{"compound": "monoclinic SnGe", "space_group": "Cm, #8", "system": "(001)-plane biaxial strain: +1%", "method": "GFN1-xTB (tight binding)", "energy relative to the unstrained cell [meV/atom]": 2.738, "mean in-plane stress, positive in tension [GPa]": 2.070}
{"compound": "orthorhombic TaW7", "space_group": "Cmmm, #65", "method": "GFN1-xTB (tight binding)", "bulk modulus [GPa]": 281}
{"compound": "InGaSSe", "space_group": "P-6m2", "method": "PET-OMat-S+D3(BJ) (machine-learned potential)", "shear modulus (Hill average) [GPa]": 16.18, "Young's modulus (Hill average) [GPa]": 41.08, "elastic constant C11 [GPa]": 78.79, "elastic constant C12 [GPa]": 24.88, "elastic constant C13 [GPa]": 11.45, "elastic constant C33 [GPa]": 37.01}
{"compound": "Ni3Pb2S2", "space_group": "R-3m", "system": "+1% biaxial strain in the (0001) plane", "method": "r²SCAN", "calculated band gap [eV]": 0.0}